Calculated properties

| Crystal | Space group | Case | Theory | Density of states within about 0.2 eV of the Fermi energy [states/eV per atom] |
|---|---|---|---|---|
| La3Ag4Sn2Ge2 (110) | C2/m | 6.5 Å film | r2SCAN meta-GGA | 0.745 |